## AlGa5Se6, nanosheet
PET-MAD-S 1.6 (machine-learned potential) results
remark: doubtful: the cell and its end members may not have kept one structure
energy of mixing from GaSe and AlSe as such sheets: -4.569 meV/atom